- FePtPdNi in Pmmm, no. 47: DFT-PBE net magnetic moment 1.16 μB/atom
- WAl2NbCo8 in P3m1, no. 156: DFT-PBE net magnetic moment 0.24 μB/atom
- Ca4Ni19In5 in Pm: DFT-PBE net magnetic moment 0.10 μB/atom
- VMn3O6 in Cmmm, no. 65: PBE+U net magnetic moment 1.40 μB/atom
- MgMnO2 in P3m1, no. 156: DFT-r2SCAN (remark: not the ground state) net magnetic moment 1.25 μB/atom
- CrTaO4 in Pmn21: DFT-r2SCAN net magnetic moment 0.50 μB/atom
- SnGeRhVTe6, sheet, +1.2% biaxial strain in its plane: DFT-HSE06 net magnetic moment 0.20 μB/atom
- CoPb2TeO6 in Fm-3m, no. 225, +3% biaxial strain in the (001) plane: DFT-PBE (remark: not the ground state) net magnetic moment 0.30 μB/atom
- Rh2VSn in Fm-3m, no. 225: DFT-PBEsol net magnetic moment 0.62 μB/atom
- Sr2ZrRuO6 in P4/mmm, no. 123, at 2 GPa: DFT-PBE (remark: doubtful) net magnetic moment 0.20 μB/atom
- Y8Fe5B12 in Imm2, no. 44: DFT-PBE net magnetic moment 0.16 μB/atom
- Zr3VS8 in P2/m, no. 10: LDA (VWN) net magnetic moment 0.08 μB/atom
- FeCoNi2 in R3m, at 3 GPa: DFT-PBEsol net magnetic moment 1.41 μB/atom
- GdPtHgZn in F-43m, no. 216: DFT-PBE net magnetic moment 1.78 μB/atom
- CoPt2Ni in Pmmm, -1.5% biaxial strain in the (001) plane: AM05 net magnetic moment 0.76 μB/atom
- RuCo in Cm, no. 8, -4.5% uniaxial strain along [001]: DFT-PBEsol net magnetic moment 0.14 μB/atom
- cubic SrVO3: DFT-r2SCAN net magnetic moment 0.20 μB/atom
- Mn2PCl in Cm: DFT-r2SCAN net magnetic moment 0.00 μB/atom
- κ-Fe3AlC in Pm-3m, no. 221: DFT-r2SCAN net magnetic moment 1.14 μB/atom
- Ti2MoCo in P4/mmm, no. 123: DFT-PBEsol (remark: doubtful) net magnetic moment 0.04 μB/atom
- NaKNiF4 in I4mm, no. 107, +2.4% biaxial strain in the (001) plane, other dimensions held: DFT-PBEsol net magnetic moment 0.29 μB/atom
- TiCo in Pm-3m, no. 221: DFT (LDA) (remark: doubtful) net magnetic moment 0.00 μB/atom
- YTiAl2O6 in I-42m, no. 121: rVV10+U net magnetic moment 0.10 μB/atom
- VPt3Se8 in P-3m1: DFT (LDA) net magnetic moment 0.13 μB/atom